Calculated properties

* Pt2CoTi (space group P4/mmm, no. 123): r2SCAN meta-GGA resistivity times mean free path along worst axis 54.3 ×10⁻¹⁶ Ω m²
* Cu4PtSc5 (space group P4/mmm, no. 123): r2SCAN meta-GGA resistivity times mean free path along worst axis 16.1 ×10⁻¹⁶ Ω m²
* La3CO2 (space group Immm, no. 71): r2SCAN meta-GGA resistivity times mean free path along worst axis 22.3 ×10⁻¹⁶ Ω m²
* Y2Ni3Ge4 (space group Cmce): r2SCAN meta-GGA resistivity times mean free path along worst axis 19.7 ×10⁻¹⁶ Ω m²
* Al2GaIr2NiHf3 (space group Amm2, no. 38): r2SCAN meta-GGA resistivity times mean free path along worst axis 113 ×10⁻¹⁶ Ω m²
* CoFe2 (space group I4/mmm, no. 139): r2SCAN meta-GGA resistivity times mean free path along worst axis 11.4 ×10⁻¹⁶ Ω m², spin polarisation of current 70 %
* NiIr3B3 (space group R-3): r2SCAN meta-GGA resistivity times mean free path along worst axis 29.6 ×10⁻¹⁶ Ω m²
* ordered Sr0.5Ca0.5GaAl (space group P-3m1, no. 164): r2SCAN meta-GGA resistivity times mean free path along worst axis 57.5 ×10⁻¹⁶ Ω m², spin polarisation of current 45 %
* RhTe2S6 (space group C2/m, no. 12): r2SCAN+rVV10 resistivity times mean free path along worst axis 310 ×10⁻¹⁶ Ω m²
* RuV2Hf2 (space group I4/mmm, no. 139): r2SCAN meta-GGA resistivity times mean free path along worst axis 55.5 ×10⁻¹⁶ Ω m²
* PdFeYGe2 (space group I-4m2, no. 119): r2SCAN meta-GGA resistivity times mean free path along worst axis 35.2 ×10⁻¹⁶ Ω m²
* AlZn2Pt2PdTi3 (space group Amm2, no. 38): r2SCAN meta-GGA resistivity times mean free path along worst axis 52.2 ×10⁻¹⁶ Ω m², spin polarisation of current 10 %
* ordered SrZnGe0.5Si0.5 (space group P-6m2, no. 187): r2SCAN meta-GGA resistivity times mean free path along worst axis 236 ×10⁻¹⁶ Ω m²
* Ti2NbNi2Zn2 (space group R-3m): r2SCAN meta-GGA resistivity times mean free path along worst axis 14.2 ×10⁻¹⁶ Ω m²
* Sr2Rh3PtGa4 (space group P-4m2): r2SCAN meta-GGA resistivity times mean free path along worst axis 32.3 ×10⁻¹⁶ Ω m²
* ordered SrMg0.5Zn1.5In2 (space group P-4m2, no. 115): r2SCAN meta-GGA resistivity times mean free path along worst axis 20.4 ×10⁻¹⁶ Ω m²
* Ni5Gd (space group P6/mmm, no. 191): r2SCAN meta-GGA resistivity times mean free path along worst axis 12.3 ×10⁻¹⁶ Ω m², spin polarisation of current -5 %
* AlNi9Fe2 (space group P4/mmm, no. 123): r2SCAN meta-GGA resistivity times mean free path along worst axis 14.3 ×10⁻¹⁶ Ω m², spin polarisation of current 61 %
* Zr3Ir2In3 (space group P-62m): r2SCAN meta-GGA resistivity times mean free path along worst axis 48.5 ×10⁻¹⁶ Ω m²
* Ga4Y3Si2 (space group C2/m, no. 12): r2SCAN meta-GGA resistivity times mean free path along worst axis 30.0 ×10⁻¹⁶ Ω m²
* CoLa2Ge (space group P2_1/m, no. 11): r2SCAN meta-GGA resistivity times mean free path along worst axis 51.5 ×10⁻¹⁶ Ω m²
* Ni2Zr2Si3 (space group Cmcm, no. 63): r2SCAN meta-GGA resistivity times mean free path along worst axis 66.8 ×10⁻¹⁶ Ω m²
* Pt2FeV2 (space group C2/m, no. 12): r2SCAN meta-GGA resistivity times mean free path along worst axis 14.5 ×10⁻¹⁶ Ω m², spin polarisation of current 8 %
* TiV2B (space group Cmcm): r2SCAN meta-GGA resistivity times mean free path along worst axis 19.8 ×10⁻¹⁶ Ω m²
* La3Ge5 (space group Cmcm): r2SCAN meta-GGA resistivity times mean free path along worst axis 28.5 ×10⁻¹⁶ Ω m²
* Am3U2O10 (space group C2/m, no. 12): r2SCAN+U resistivity times mean free path along worst axis 99.1 ×10⁻¹⁶ Ω m², spin polarisation of current 100 %
* BaAg6Sn2 (space group P4/mmm): r2SCAN meta-GGA resistivity times mean free path along worst axis 20.6 ×10⁻¹⁶ Ω m²
* RhRuV6 (space group Cmmm, no. 65): r2SCAN meta-GGA resistivity times mean free path along worst axis 10.5 ×10⁻¹⁶ Ω m²
* VNb6Ta2 (space group P-1, no. 2): r2SCAN meta-GGA resistivity times mean free path along worst axis 9.24 ×10⁻¹⁶ Ω m²
* Rh2AuIn (space group P4/mmm): r2SCAN meta-GGA resistivity times mean free path along worst axis 12.9 ×10⁻¹⁶ Ω m², spin polarisation of current -3 %
* In4Rh5Mn (space group P4/mmm, no. 123): r2SCAN meta-GGA resistivity times mean free path along worst axis 30.9 ×10⁻¹⁶ Ω m², spin polarisation of current 22 %
* ZnCu8Sc3 (space group R3m, no. 160): r2SCAN meta-GGA resistivity times mean free path along worst axis 14.4 ×10⁻¹⁶ Ω m²